At the r2SCAN meta-GGA level, $\mathrm{Mo_{Au}}$ in AuAl$_{2}$ (Fm$\bar{3}$m) (rich limits set by the pure elements or spontaneous vacancies, ignoring other compounds) (remark: not checked against measurements) shows a defect formation energy of dissolved Mo, Au-rich chemical potentials, bulk Mo reference of 3.31 eV and a defect formation energy of dissolved Mo, Al-rich chemical potentials, bulk Mo reference of 1.86 eV. According to r2SCAN meta-GGA, an O atom (bonded to 4 Ga; to 3 Ga without the defect; 3.64 Å from the defect) at an O vacancy holding one H (charge -1; as H on metal; the missing O was bonded to 3 Ga; nearest metals Ga at 1.9 Å, Ga at 2.1 Å, Ga at 2.2 Å, Ga at 3.2 Å and Ga at 3.3 Å) in amorphous InGaO_x (In/Ga = 1/5) (remark: not checked against measurements; a learned potential made the glass; metals trap two of the electrons, and in HSE06 such forms are almost never as stable as charge +1; without the cell's charged background, about 0.2 eV higher per unit of positive charge; with the core hole its sign may differ) has an initial-state O 1s core-level shift (CLS) from the mean O binding energy in the defect-free film of -0.09 eV and an O 1s binding energy shift in the initial-state approximation, relative to the same atom without the defect of 0.12 eV.